Computed values

Li<sub>4</sub>Ca<sub>2</sub>MgSi<sub>2</sub>N<sub>6</sub> in No. 12, missing N atom, 8j position, fractional coordinates 0.18, 0.14, 0.25, at the defect's most favourable allowed chemical potentials; r²SCAN with HSE06 band edges (remark: further charges may be stable); formation energy ΔE<sub>f</sub> with the Fermi level at the center of the bandgap: 1.49 eV
defect chalcopyrite ZnGa<sub>2</sub>Se<sub>4</sub> in No. 82, Ga antisite on the Zn site, at the chemical potential limit most favorable to the defect; r²SCAN with HSE06 band edges; formation energy ΔE<sub>f</sub> with the Fermi level at the center of the bandgap: -0.08 eV
Ge4Se3S in P-1, Se vacancy, site 2i at 0.3 0.3 0.35, in the growth that favours it most; r²SCAN+rVV10 with HSE06 band edges (remark: further charges may be stable); formation energy ΔE<sub>f</sub> with the Fermi level at the center of the bandgap: 1.88 eV
AgAuTeSe<sub>3</sub> in No. 11, missing Se atom, 2e position (0.4, 0.25, 0.35), grown under conditions most conducive to this defect; r²SCAN+rVV10 with HSE06 band edges (remark: further charges may be stable); formation energy ΔE<sub>f</sub> with the Fermi level at the center of the bandgap: 1.37 eV